Calculated properties

formula	space group	functional	theoretical widest band gap in the vicinity of the Fermi level [eV]	theoretical electronic gap between occupied and empty levels [eV]	observed
Ag2 Ge1 Pb1 S4	Ama2	HISS	2.985	2.985	band gap 1.68 eV (orthorhombic)